r²SCAN predicts that Hf4MnNiP2 [Pm] has a magnitude of C_Q(Ni) of 11.5 MHz and a highest NQR transition frequency for Ni of 6.38 MHz. r2SCAN+rVV10 predicts that NbPdTe5 [Pnma] has a magnitude of C_Q(Nb) of 36.5 MHz and a highest NQR transition frequency for Nb of 6.07 MHz. r²SCAN predicts that orthorhombic Sr3IrIn [Pmmn] has an unscreened intraband plasma energy of 2.48 eV, a minimum unscreened ħω_p over polarizations of 1.75 eV, a lowest plasmon energy of 9.57 eV, a −ε′/ε″ (633 nm) of 0.05, an α_s (opaque sample) of 48 % and a T_vis of a 10 nm film of 38 %. r2SCAN+rVV10 gives orthorhombic Sr3Sb2O [Cmcm] an imaginary part of the interband dielectric function at 0.5 eV of 6.5, an imaginary part of the interband dielectric function at 0.75 eV of 2.0, an imaginary part of the interband dielectric function at 1 eV of 1.3, an imaginary part of the interband dielectric function at 1.25 eV of 1.1, an imaginary part of the interband dielectric function at 1.5 eV of 0.84 and an imaginary part of the interband dielectric function at 2 eV of 0.69.